At the revPBE level, Pd6GeSi2 in #174 shows a density of states within about 0.2 eV of the Fermi level of 0.214 states/eV per atom.
At the PBE+D3(BJ) level, CdI2-type PtSe2 ((0001) biaxial strain, ε = -0.75%) shows a density of states within about 0.2 eV of the Fermi level of 0.244 states/eV per atom, an energy relative to the unstrained cell of 1.357 meV/atom and a mean in-plane stress, positive in tension of -1.469 GPa.
At the GGA-PBEsol level, orthorhombic perovskite BaTiO3 (external pressure of 10 GPa) (remark: doubtful) shows a shortest distance from Ba to its first shell of neighbours of 2.758 Å.
According to LAK, Mg2CdZn5S8 in R3m has a hole mass (harmonic mean over directions) of 0.748 m_e.